DFT results

TM gives Pb substituting for Al (site 2 of 6) in AgCu3Al6 (space group P3m1) (1 in 18) (remark: doubtful: it includes the strain energy of another functional's geometry) a substitutional energy of 1.11 eV.
MACE-MPA-0 (machine-learned potential) predicts that S replacing P (6-fold site) in KP3Zn4 (space group R-3m) (1 in 12) has a substitutional energy of -0.51 eV.
AM05 gives Mg replacing Ga (site 1 of 4) in As3Ga6P2Sb (space group Pmm2) (1 in 12) (remark: doubtful: it includes the strain energy of another functional's geometry) a substitutional energy of 0.43 eV.
r²SCAN predicts that Co replacing Pt in GeInPd4Pt (space group P4/mmm) (1 in 4) (remark: doubtful) has a substitutional energy of 0.83 eV.
r2SCAN+rVV10 gives Bi replacing Sb in AsS3Sb (space group Pnma) (1 in 8) (remark: doubtful: the cells may differ in a second way, such as a distortion that only some of them made, so their differences needn't come from the stated change) a substitutional energy of -0.36 eV.
PET-OMat-S+D3(BJ) (machine-learned potential) predicts that N replacing S (site 5 of 7) in Mo2S7Se3W3 (space group Cm) (1 in 14) has a substitutional energy of 1.78 eV.
MACE-MPA-0 (machine-learned potential) predicts that Ti replacing Cr in Cr4HfW (space group F-43m) (1 in 16) has a substitutional energy of 0.29 eV.
r²SCAN predicts that Pb replacing As (site 1 of 2) in AsHf2 (space group P31m) (1 in 9) has a substitutional energy of 2.90 eV.
GGA-PBEsol gives vanadium replacing Te in a sheet of Se6TeTi2 (1 in 5) a substitutional energy of -1.66 eV.
r²SCAN gives Ga substituting for Si (site 1 of 2) in TaSiC2 (space group Cm) (1 in 12) a substitutional energy of 0.49 eV.
GGA-PBEsol gives Li substituting for Mg in Ca4MgAu (space group F-43m) (1 in 4) a substitutional energy of 0.19 eV.
r²SCAN gives B replacing Si (next to 1 Ge, 2 Si and 1 Sn) in ordered Si0.5Ge0.375Sn0.125 (space group Cmm2) (1 in 16) (remark: doubtful) a substitutional energy of 0.72 eV.
DFT-LDA gives Sb replacing Te in Pb4SSe2Te (space group P2/m) (1 in 4) (remark: doubtful) a substitutional energy of 1.05 eV.
MACE-MPA-0 (machine-learned potential) gives S replacing O in delafossite copper indium oxide (1 in 14) a substitutional energy of 2.37 eV.
r²SCAN gives Pt replacing Pb in scrutinyite (plumbic oxide) (1 in 8) a substitutional energy of 1.24 eV.
GGA-PBEsol gives Ga substituting for Al in Heusler ScPd2Al (space group Fm-3m) (1 in 8) a substitutional energy of 0.27 eV.